Formula	Symmetry	Case	Functional	Result
tetragonal Ru2LaP2	I4/mmm	-	HISS	density of states within about 0.2 eV of the Fermi level 0.352 states/eV per atom
monoclinic MoW2C2Si	Cm	-	DFT-PBEsol	density of states within about 0.2 eV of the Fermi level 0.247 states/eV per atom; shear modulus (Hill average) 164.3 GPa; Young's modulus (Hill average) 416.9 GPa; Drude plasma energy (mean over directions) 3.010 eV; resistivity times mean free path, ρλ (mean over directions) 25.04 10⁻¹⁶ Ω m²; Poisson's ratio (Hill average) 0.268
orthorhombic AgCoEr	Imma	on the lattice of ErCoZn	DFT-PBEsol	density of states within about 0.2 eV of the Fermi level 2.501 states/eV per atom; spin polarisation near the Fermi level -84.97 %; largest spin moment on one atom 2.454 μB
Hf4Ga2CN	P-3m1	on the lattice of Ti4Ga2CN	LAK	density of states within about 0.2 eV of the Fermi level 0.298 states/eV per atom
cubic ZnZr3N	Pm-3m	on the lattice of Ti3ZnN	DFT-HSE06	density of states within about 0.2 eV of the Fermi level 0.285 states/eV per atom
tetragonal Cu2Ru2YC	P4/mmm	-	optPBE-vdW	density of states within about 0.2 eV of the Fermi level 0.734 states/eV per atom
rhombohedral Pb3SiGe4	R3m	on the lattice of Sn3SiGe4	vdW-DF-cx	density of states within about 0.2 eV of the Fermi level 0.258 states/eV per atom
L12 Ir3V	-	-	DFT-r2SCAN	density of states within about 0.2 eV of the Fermi level 0.484 states/eV per atom; mean Fermi velocity 5.198 10⁵ m/s; Drude plasma energy (mean over directions) 5.582 eV; resistivity times mean free path, ρλ (mean over directions) 10.77 10⁻¹⁶ Ω m²; energy relative to the P63/mmc structure 18.75 meV/atom
rhombohedral Pd3CdMgSi	R3m	+1.6% uniaxial strain along [1-100]	DFT-PBEsol	density of states within about 0.2 eV of the Fermi level 0.214 states/eV per atom; energy relative to the unstrained cell 2.003 meV/atom; uniaxial stress, positive in tension 2.469 GPa
BaHgGa2Al	I-4m2	on the lattice of BaZnGa2Al	optPBE-vdW	density of states within about 0.2 eV of the Fermi level 0.308 states/eV per atom
trigonal Sn3SSe3Te2	P3m1	-	r²SCAN+D3(BJ)	density of states within about 0.2 eV of the Fermi level 0.171 states/eV per atom
Hf2MoN	Immm	-	DFT-HSE06	density of states within about 0.2 eV of the Fermi level 0.529 states/eV per atom; mean Fermi velocity 3.532 10⁵ m/s
trigonal Hg2PbSeTe2	P3m1	-	optB86b-vdW	density of states within about 0.2 eV of the Fermi level 0.334 states/eV per atom
hexagonal Ga3NiCu2Zr3	P-62m	-	DFT-r2SCAN	density of states within about 0.2 eV of the Fermi level 0.433 states/eV per atom
MgLaZn	P-62m	-	PBEsol+SOC	density of states within about 0.2 eV of the Fermi level 0.915 states/eV per atom
tetragonal Ta2Se	P4/nmm	+2.4% uniaxial strain along [100], other dimensions held	r²SCAN+D3(BJ)	density of states within about 0.2 eV of the Fermi level 0.561 states/eV per atom; energy relative to the unstrained cell 8.310 meV/atom; uniaxial stress, positive in tension 5.833 GPa
trigonal HfY2P3	P-3m1	-	DFT-r2SCAN	density of states within about 0.2 eV of the Fermi level 0.241 states/eV per atom; Drude plasma energy (mean over directions) 4.076 eV; Drude plasma energy (in the basal plane) 4.500 eV; Drude plasma energy (along c) 3.059 eV; resistivity times mean free path, ρλ (mean over directions) 23.23 10⁻¹⁶ Ω m²; resistivity times mean free path, ρλ (in the basal plane) 19.08 10⁻¹⁶ Ω m²
SrRu2P2	I4/mmm	-	DFT-HSE06	density of states within about 0.2 eV of the Fermi level 0.232 states/eV per atom
hexagonal CuYAs	P63/mmc	-	DFT (LDA)	density of states within about 0.2 eV of the Fermi level 0.579 states/eV per atom
cubic Ir4YSc	F-43m	-	mBEEF	density of states within about 0.2 eV of the Fermi level 0.677 states/eV per atom
hexagonal Au2Ni3Y	P6/mmm	-	BEEF-vdW	density of states within about 0.2 eV of the Fermi level 0.888 states/eV per atom
Ti2WAl5	Pmm2	-	r²SCAN+rVV10	density of states within about 0.2 eV of the Fermi level 0.520 states/eV per atom
ScPtCd	I4mm	-	SCAN	density of states within about 0.2 eV of the Fermi level 0.275 states/eV per atom; mean Fermi velocity 6.317 10⁵ m/s
orthorhombic Co2N (dicobalt nitride)	Pnnm	-	LDA (VWN)	density of states within about 0.2 eV of the Fermi level 0.882 states/eV per atom